[HSE06 ΔSCF on r2SCAN+rVV10 geometries] silicon (100) surface (2×1) whose dimers each carry one hydrogen atom and one OH group, with all the groups on the same side of the row, C atom (in a molecule with no bond to the surface; bonded to 2 C and N) of intact adsorbed aniline, adsorbed at a surface density of 0.85 × 10¹⁴ per cm²: C 1s core-level binding energy (CLBE, from the surface's pre-adsorption vacuum level, aligned to one measured peak) = 290.54 eV
[r2SCAN+rVV10] adsorbed TiCl₄ on clean TiN(100), not dissociated, surface concentration 0.86E14 cm-2: adsorbate charge state from Bader charge analysis (net charge, electron gain negative) = -0.97 e, Φ(with adsorbate) − Φ(without adsorbate) = 1.22 eV
[PBE0-D3(BJ)/SMD//B3LYP-D4 with 12 explicit outer waters] [Fe(H₂O)₆]³⁺ + C₂F₃O₂⁻ ⇌ [Fe(C₂F₃O₂)(H₂O)₅]²⁺ + H₂O in water, ligand, in any protonation state: trifluoroacetate (remark: the same calculation in ωB97M-V/SMD missed its lab check; the method's mean absolute error on like measurements is 2.2 log units): log K for binding at 25 °C = 1.5
[PBE0-D3(BJ)/SMD//B3LYP-D4] the aqueous cleavage of the Si-O bond of Si(OH)F2-OSiH3 (a cluster model of SiO2) by H2F3⁻, 3 further explicit waters, etchant at 1 mol/L, associative path (remark: this method missed its lab check): Gibbs free energy of the third intermediate (adduct) relative to the separated reactants at 25 °C = -12.0 kJ mol⁻¹, ΔG for forming the fourth intermediate, an adduct, from the isolated reactants at 25 °C = -11.0 kJ mol⁻¹, Gibbs energy of the fifth transition state relative to the separated reactants (Si-O breaks and H transfer, 25 °C) = 11.7 kJ/mol, product-complex free energy at 25 °C, referenced to the free reactants = -30.8 kJ mol⁻¹
[ωB97M-V//ωB97X-D3(BJ)] I⁺ fragment ion production via e⁻ + TiCl₃I → TiCl₃ + I⁺ + 2e⁻ in the gas phase (remark: not checked against measurements; unsure, as CCSD(T) disagrees; includes a large, rough spin-orbit shift): thermochemical onset at 0 K = 12.35 eV
[r2SCAN] amorphous indium-zinc oxide (1:2 In:Zn), Zn atom (bonded to 4 O; 3.57 Å from the defect) at an O vacancy (charge +2; the missing O was bonded to 2 In and 2 Zn; nearest metals In at 2.2 Å, Zn at 2.3 Å, Zn at 2.4 Å, In at 2.6 Å and Zn at 3.4 Å) (remark: such values missed their lab check; a learned potential made the glass; includes a lasting rearrangement of the glass): ⁶⁷Zn quadrupolar coupling constant C_Q = -26.3 MHz, quadrupolar asymmetry parameter ηQ = 0.42
[RPBE on r2SCAN geometries] monolayer of MoS2, then modified (added O: 0.7 per nm²), recoil ejection of SO from the surface, kick along the outward normal to the group SO as a whole, which has 3 S-Mo bonds to the surface and whose S lies 1.47 Å below the highest atom, 1.40 nm² cell at 0 K (remark: not checked against measurements): energy required to fully detach neutral SO without re-optimisation of either fragment = 2.88 eV
[ωB97X-D3(BJ)] gas-phase reaction between SiH₂Cl₂ and SiF₂ yielding the insertion product SiHCl₂SiHF₂: separation in the product of the silicon and hydrogen atoms whose bond was cleaved = 3.22 Å, Mayer bond order of the broken Si-H bond in the product = 0.00, Si-Si distance (new bond in the product) = 2.33 Å, Si-Si Mayer bond order (new bond in the product) = 0.90, newly formed Si–H bond distance in the product = 1.48 Å, Mayer bond order of the new Si-H bond in the product = 0.94